Compound  Symmetry  Case  Method  Result
Sn4SSe7  Pm, monoclinic  -  DFT-PBE  near-Fermi-level density of states (DOS, window half-width ≈ 0.4 eV) 0.228 states/eV per atom
Co3NiSi8  I4/mmm, tetragonal  +2% (001) biaxial strain  DFT-PBE  near-Fermi-level density of states (DOS, window half-width ≈ 0.4 eV) 0.283 states/eV per atom; E_strained − E_unstrained 6.686 meV/atom; average in-plane normal stress (+ tensile, − compressive) 4.179 GPa